{"formula": "Ge3Se2Te", "sg": "P2_1/m", "xc": "HSE", "calculated bandgap [eV]": 0.7}
{"formula": "Sc2AuIn", "sg": "P4/mmm", "xc": "HSE", "calculated bandgap [eV]": 0.0}